Calculated properties

Tl/ZnTe (110) stack by r²SCAN -> γ_int 0.19 J/m^2
Pt3Si/Ge (111) stack by r²SCAN -> γ_int -0.10 J/m^2
Pd3Pb/β-Ga2O3 (100) stack by r²SCAN -> γ_int 1.38 J/m^2
ScIr/β-Ga2O3 (001) stack by r²SCAN -> γ_int -1.73 J/m^2
Mo2C/Ga2AsSb (001) stack by r²SCAN -> γ_int 1.55 J/m^2
WIr/β-Ga2O3 (100) stack by r²SCAN -> γ_int 2.08 J/m^2
YIn/AlSb (001) stack by r²SCAN -> γ_int -0.34 J/m^2
W5Si3/Si (111) stack, with segregated La by r²SCAN -> γ_int 0.91 J/m^2
Sc2Sb on SiGe(110) by r²SCAN -> γ_int 0.02 J/m^2
Pt2Ge on AlAs(001) by r²SCAN -> γ_int 0.10 J/m^2
TiSi2/GaP (110) stack by r²SCAN -> γ_int 1.38 J/m^2
CaGe/InAlP2 (110) stack by r²SCAN -> γ_int -0.09 J/m^2